With DFT-r2SCAN, we obtain for NaAlPo2 (space group I-42d) a net spin moment of 0.0 μ_B/atom.
Calculations on In(NH$_{3}$)F$_{3}$ (space group R3c) with DFT-r2SCAN yield a net spin moment of 0.0 μ_B/atom.
With r²SCAN+rVV10, we obtain for AgGaTeS (space group Cc) a net spin moment of 0.0 μ_B/atom.
With DFT-r2SCAN, we obtain for V6Fe12Ga5Ge (space group Cmmm) a net spin moment of 0.0 μ_B/atom.
With DFT-r2SCAN, we obtain for La$_{3}$ScGe$_{3}$ (space group R3c) a net spin moment of 0.0 μ_B/atom.
With r²SCAN+rVV10, we obtain for PtWSe$_{4}$ (space group P2$_{1}$/m) a net spin moment of 0.0 μ_B/atom.
Calculations on KOsBeH$_{7}$ (space group P6$_{3}$mc) with DFT-r2SCAN yield a net spin moment of 0.0 μ_B/atom.
Calculations on BeMoN$_{2}$ (space group P6$_{3}$mc) with DFT-r2SCAN yield a net spin moment of 0.0 μ_B/atom.